Calculated properties

| compound | symmetry | functional | remark | result |
|---|---|---|---|---|
| NbVAl2 | I4/mmm | DFT (PBEsol) | without LO-TO splitting | highest zone-center phonon 351 cm⁻¹ |
| BaAgSn | P4/nmm | DFT (PBEsol) | - | bulk modulus 37 GPa |